First-principles data

formula, space group, theory, net magnetic moment [μB/atom]
CaCuFe4O8, R3m, PBE, 0.37